DFT results

compound; case; method; remark; trap energy ET − EV for the -1/-2 transition, with EV of 4H-SiC [eV]
C vacancy near the SiO₂-covered polar faces of 4H-SiC; interface 1: SiO₂ on Si-face 4H-SiC(0001), depth in SiC: 1.3 Å, nearest neighbors of site: 4 Si; r²SCAN; "one site in one model; a metastable level in HSE06; the same calculation in HSE06 missed its lab check"; 2.34